| Compound | Symmetry | System | Method | Remark | Total magnetization of the cell [μ_B] | Maximum site-projected spin moment [μ_B] |
|---|---|---|---|---|---|---|
| yttrium iron germanide Y4FeGe8 | Pmm2, No. 25 | substitutional silicon impurity at the germanium site (site 1 of 8), 1 in 16 | r²SCAN | doubtful: the cells may differ in a second way, such as a distortion that only some of them made, so their differences needn't come from the stated change | 3.466 | 1.848 |